Q: What does r2SCAN+rVV10 give for AlMe2Cl adsorbed on α-cristobalite SiO2(101) with 4.9 F per nm² (adsorbed without dissociation, 0.61/nm²) (remark: not checked against measurements; counts from the monomer, though the vapour can be largely dimers)?
A: The ΔE_ads (negative means binding) is -0.64 eV.

Q: What does PBE0-D3(BJ)//ωB97X-D3(BJ) give for the gas-phase ion-pair formation e⁻ + AlCl2(OSiMe3) → AlCl(OSiMe3)⁺ (rearranged) + Cl⁻ + e⁻ (remark: not checked against measurements)?
A: The thermochemical threshold Eth(0 K) is 8.12 eV.

Task: estimate the rev-vdW-DF2 result for an ordered monolayer of the thiol C10H5F17S (R-SH → RS* + ½ H2, R = 1H,1H,2H,2H-perfluorodecyl) on (111) face of bare copper (areal density 2.6 nm⁻², 1-molecule supercell) (remark: this kind of calculation missed its lab check; without the metal adatoms that real thiolates bind).
Answer: d_SAM (top uncoated-surface atom to top adsorbate atom, excl. H) 12.3 Å

Task: estimate the rev-vdW-DF2 with HSE06 band edges result for a Sr substitutional on In in rhombohedral GaInZnO4 [R3m] (μi = μi(pure element) for every species) (remark: not checked against measurements).
Answer: energy of defect formation with the Fermi level at the gap centre -0.64 eV and defect charge state q (EF at midgap) -1 e

Q: What does r2SCAN+rVV10 give for Hf(NO3)4 adsorbed on bare cobalt(0001) (0.84 nm² surface unit cell) (remark: a lower, reacted state exists)?
A: The molecular adsorption energy, E(surface + molecule) − E(surface) − E(molecule) is -2.66 eV.

Q: What does r2SCAN+rVV10 on rescaled rev-vdW-DF2 geometries give for inward migration of atomic nitrogen at the (111) surface of iridium (5.2 nitrogen adatoms per square nanometer (3 per cell), all left on the surface but the most weakly bound, which moves from its best surface site to its best buried site no deeper than 2.15 Å) (remark: not checked against measurements; metastable, as a structure with two adatoms bonded lies lower)?
A: The energy barrier for the entire pathway, neglecting zero-point vibrational energy is 2.39 eV.

Task: estimate the PBEsol + spin-orbit coupling + Landauer transport result for the Σ11 (441)/(-2-25)[1-10] asymmetric tilt grain boundary in CsCl-type IrAl (remark: the same calculation in r2SCAN missed its lab check on pure metals' clean boundaries; may not be converged).
Answer: area-specific resistance 11.3 fΩ m², mean reflection coefficient for electrons arriving from the (441) grain 77.4 %, mean reflection coefficient for electrons arriving from the (-2-25) grain 77.8 % and G/A (Landauer) 0.06888 ×10¹⁵ S/m²

Q: What does r²SCAN give for a Te substitutional on O in monoclinic HfO2 [P21/c] (O site type: 4 × Hf at mean 2.20 Å, spin polarization 1 μB at q = +5 and 0 μB at q = +4, metastable minimum used for q = +5) (remark: it has rearranged away from the named sites; one charge is never the lowest (negative U); an unsure charge correction; such energies were too low in their lab check)?
A: The photon energy of vertical emission on electron capture at charge +5, if radiative is 3.49 eV.

Q: What does r2SCAN + T-matrix and Boltzmann transport give for P on Sb's site in zinc-blende GaSb [F-43m] (neutral, 1e20 defects/cm³) (remark: this method missed its lab check)?
A: The lattice thermal conductivity κL at 300 K in the mass-only approximation for defect scattering is 28.2 W/(m K) and the lattice thermal conductivity κL at 300 K including only the force-constant perturbation of the defect is 31.7 W/(m K).

Task: estimate the HSE06 at r2SCAN's lattice result for the Hf-H pair (Hf_{Al}–H_{i}) in alpha-Al2O3 [R-3c] (charge 0, C3 symmetry, local vibrational mode: the highest of 2, mainly a stretch of Hf-H).
Answer: harmonic vibrational wavenumber 2341 cm⁻¹

Q: What does r2SCAN ΔSCF give for the S-Se pair (S_{Si}–Se_{Si}) in diamond cubic Si (charge +2, atom: S with 3 Si at 2.28 to 2.29 Å, part of the defect) (remark: such values missed their lab check, which had only other elements; one k-point can split like atoms by about 0.3 eV; less sure, as charge may have moved towards the hole)?
A: The S 2p XPS chemical shift vs. S on the Si site (q = 0) is 0.56 eV and the final-state contribution to the S 2p core-level shift relative to S on the Si site in charge state 0 is 0.43 eV.

Task: estimate the PBEsol + Kubo-Greenwood result for random substitution of molybdenum by silicon in tetragonal Mo5Si3 [I4/mcm] (concentration 10% on the molybdenum sublattice, 6.2 per 100 sites overall, frozen ions, orientationally averaged) (remark: not checked against measurements; may be somewhat high, as the method gives the perfect crystal a resistivity too).
Answer: electrical resistivity in the T → 0 limit 134 micro-ohm cm and ρ_res/c (c = defect concentration) 21 μΩ cm per % of sites